| Compound | System | Functional | Remark | Result |
|---|---|---|---|---|
| the gas-phase protolysis HfCl4 + PH3 → Hf(PH2)Cl3 + HCl | - | ωB97M-V//ωB97X-D3(BJ) | this method missed its lab check on activation energies | enthalpy barrier at 298 K with respect to the free reactants on the singlet potential energy surface 150.2 kJ mol⁻¹ |
| alpha-quartz silica | defect pair of a Ge dopant on a Si site and a vacancy on the O sublattice, overall spin moment 1 μB when the defect charge is +1, 0 μB when it is 0, metastable arrangement when it is +1 | HISS | one charge is never the lowest (negative U); this method missed its lab check | charge-state transition level (+1/0) referenced to the VBM 1.66 eV; charge-state transition level (+1/0) under the CBM 7.31 eV |